DFT results

formula, symmetry, system, theory, remark, result
orthorhombic copper germanium selenide(010), -, 11.7 Å film, LDA, -, WF 4.82 eV
SrMgAuAg(112̄0), R3m, 7.0 Å film, r2SCAN+SOC, doubtful, density of states N(E) averaged over approximately E_F ± 0.2 eV 0.436 states/eV per atom
Sc₆NiPt₃Cu₆, P6̄, -, PET-OMat-S (machine-learned potential), -, bulk modulus K 102 GPa
HfTa2WC4, R3m, "Zr substituting for Ta (site 3 of 4), 25% Zr", PBEsol, -, density of states N(E) averaged over approximately E_F ± 0.4 eV 0.300 states/eV per atom
Hf₂Zr₂S₃Se₅, Pm, "substitutional In on the Zr site (next to 1 S and 5 Se), 1 in 4", PET-OMat-S+D3(BJ) (machine-learned potential), -, energy of substitution 3.88 eV
La3NiSi3, Imm2, -, PBEsol, -, formation energy -0.75 eV atom⁻¹
CsGaBr₄ (cesium tetrabromogallate), Pnma, "neutral vacant Br site (site 1 of 3), 24-atom cell", PBEsol, -, average outward movement of the atoms coordinating the defect site -0.088 Å; maximum host-atom displacement Δr_max 0.627 Å
CaZnSbH, R3̄m, -, MACE-MPA-0 (machine-learned potential), -, bulk modulus K 43 GPa